Computed values

Compound, Space group, Theory, Lowest optical-branch frequency at the BZ center (negative for an imaginary mode) [cm^-1]
trigonal CdAgLaSb2, P3m1, HSE, 45.37